Simulation summary

Within DFT (r2SCAN), monoclinic RbNb2PS10 in #7 is found to have a hole band mass in a direction inclined at 10° to [100] of 1.6 m_0, a hole effective mass m_h* at 10° from the (001) normal of 2.8 m_0 and a m_h* along b of 24 m_0.

monoclinic Rb2YAcSe4 in #10 was studied in r2SCAN+rVV10, where its hole band mass in a direction inclined at 5° to [100] equals 0.57 m_0, its m_h* along b equals 0.92 m_0 and its hole effective mass m_h* at 5° from the (001) normal equals 3.2 m_0.

tetragonal AgCd2GaTe4 in #121 was studied in r2SCAN+rVV10, where its hole effective mass m_h* in the (001) plane equals 0.63 m_0 and its hole effective mass along the c axis equals 0.46 m_0.

Ba2Zn7F18 in P-1 was studied in DFT (r2SCAN), where its effective hole mass along a direction 21 degrees from the crystallographic b axis equals 5.0 m_0, its hole effective mass m_h* at 25° from the (001) normal equals 13 m_0 and its hole effective mass at 8° from the normal to the bc plane equals 19 m_0.

orthorhombic LiHgAs in #70 was studied in DFT (r2SCAN), where its hole effective mass along the c axis equals 0.45 m_0, its m_h* along b equals 0.78 m_0 and its effective mass of holes in the a direction equals 1.0 m_0.

monoclinic SiO2 in #14 was studied in DFT (r2SCAN), where its m_h* along b equals 3.2 m_0, its hole effective mass at 2° from the normal to the bc plane equals 3.3 m_0 and its hole effective mass at 2° from the c axis equals 5.2 m_0.

tetragonal K2CdBr2F2 in #139 was studied in r2SCAN+rVV10, where its hole effective mass m_h* in the (001) plane equals 2.6 m_0 and its hole effective mass along the c axis equals 8.1 m_0.

Within r2SCAN+U+rVV10, monoclinic CsMoBr6 in #15 is found to have a hole effective mass at 2° from the normal to the bc plane of 4.3 m_0 and a hole mass m_h (⊥ to that direction) of 2.3 m_0.

Within DFT (r2SCAN), NaBaBS3 in C2/m is found to have a m_h* along b of 0.60 m_0, an effective mass of holes in the a direction of 1.2 m_0 and an out-of-plane hole effective mass (⊥ ab) of 50 m_0.

Within DFT (r2SCAN), hexagonal Nd3CuSnS7 in #173 is found to have a hole effective mass m_h* in the (001) plane of 1.0 m_0 and a hole effective mass along the c axis of 3.3 m_0.

Within DFT (r2SCAN), tetragonal RaReO4 in #88 is found to have a hole effective mass m_h* in the (001) plane of 14 m_0.

Within r2SCAN+rVV10, Tl2AgI3 in R-3 is found to have a hole effective mass m_h* in the (001) plane of 1.5 m_0 and a hole effective mass along the c axis of 1.1 m_0.